Computed values

PBEsol run on Li₃Tl (space group No. 225) finished: phonon-limited TCR at 300 K = 0.37 % per K, phonon-limited resistivity–density product at 300 K = 76.7 μΩ cm g/cm³
PBEsol run on Ta2MoOs (space group Fm-3m) finished: phonon-limited TCR at 300 K = 0.37 % per K